At the rev-vdW-DF2 level, an ordered monolayer of the carboxylic acid C19H38O2 (R-COOH → RCOO* + H*, R = octadecyl, H* on a surface anion) on clean h-La2O3(0001) surface (remark: this kind of calculation missed its lab check; at one density or more, includes a rearrangement of the surface) shows a grafting density giving the lowest per-molecule energy (of 2.99, 3.74 and 4.99) of 3.74 molecules/nm².

At the rev-vdW-DF2//r2SCAN+rVV10 level, the removal of one surface atom as AuI(g) on initially unpassivated gold (100) surface with iodine adsorbed to an areal density of 0.7 atoms/nm² (cell area 1.34 nm²) (remark: not checked against measurements; an upper bound) shows a minimum removal energy over the sites sampled, any ligands coming from the surface of 3.49 eV.

According to r2SCAN, an O atom (bonded to 4 In; 2.78 Å from the defect) at an O vacancy with one H 2.6 Å away (charge -1; as H on metal; the missing O was bonded to 4 In; the metals nearest to the vacant site are In at 1.8 Å, In at 2.1 Å, In at 2.3 Å, In at 3.0 Å and In at 3.9 Å) in amorphous In2O3 (remark: such values missed their lab check; a learned potential made the glass; it may ionize in a larger cell; metals trap two of the electrons, and in HSE06 such forms are almost never as stable as charge +1) has a ¹⁷O quadrupole coupling C_Q (eQV_zz/h) of 3.11 MHz and a ηQ of 0.49.

According to HSE06 at r2SCAN's lattice, a N_O-Y_Zr pair in m-zirconia (charge +4, at a 3-fold site of O, C1 symmetry, local vibrational mode: the 3rd highest of 3) (remark: its lab check passed, but had no case like this; the structure may be metastable in r2SCAN) has a harm. freq. of 928 cm⁻¹.

At the rev-vdW-DF2//r2SCAN+rVV10 level, the reaction InCH3(g) + NH2* → NH(InH(CH3))* (insertion in a surface bond) at a surface Al atom on H-terminated AlN(0001) apart from the reaction site (3/4 ML H, with an H-terminated Al neighbour, 1.00 nm² supercell) (remark: not checked against measurements; a higher saddle may lie on the way; a lower path may exist; the path was followed in a higher electronic state; the surface rearranged as it relaxed) shows an activation energy from the adsorbed state of 2.84 eV, a ΔETS with reactants at infinite separation as reference of 0.63 eV and a reverse activation barrier Ea(rev) of 1.73 eV.

According to r2SCAN+rVV10, a top Al atom (originally bonded to 6 F) carrying 3 I (the surface has 3 F fewer) on α-AlF3(01-12) at its sixfold site (1.92 nm² cell) (remark: a state may be metastable) has a net Bader charge on the Al atom of 2.40 e, a total Bader charge of the ligands of -2.05 e, an outward displacement of the Al atom of 1.19 angstrom, a shortest Al-surface bond distance, d_min of 1.83 angstrom and a remaining surface coordination of the Al atom, ligands excluded of 2.

At the LAK on r2SCAN geometries level, an O atom (bonded to 3 Ga at 1.82 to 1.99 Å) (the higher in coupling of 2 such) in amorphous Ga2O3 (defect-free, quenched sample 8) (remark: such values missed their lab check; a learned potential made the glass) shows a ¹⁷O quadrupole coupling C_Q (eQV_zz/h) of 5.34 MHz.

At the r2SCAN level, an O atom (bonded to 1 Nb at 1.80 Å and 1 Ru at 2.05 Å with an angle of 98°; bonded to the added Nb; 2.1 Å into the amorphous SiO2 from the electrode's outer plane) at Nb on Si's site (2.5 Å into the amorphous SiO2 from the electrode's outer plane) in a stack of Ru(0001)–amorphous SiO2–Ru(0001) junction with O added at an areal density of 1.1 nm⁻² (remark: one small model of the interface) shows a q_Bader(O) in the ground state of -1.01 e and a screening charge (electrons gained) on the core-hole atom in bands within roughly 1 eV of EF of -0.01.